DFT results

## InGaZnO4 (P2/m), S_O, ordered cation arrangement, at the O site with 2 Ga and 2 Zn nearest neighbours, mean distance 1.99 Å, net magnetization 1 μB in charge state +3 and 0 μB in charge state +2, metastable structure in charge state +3
DD-r2SCAN results
remark: one charge is never the lowest (negative U); an unsure charge correction
E(+2/+3) - E_VBM: 0.65 eV
E_CBM - E(+2/+3): 3.44 eV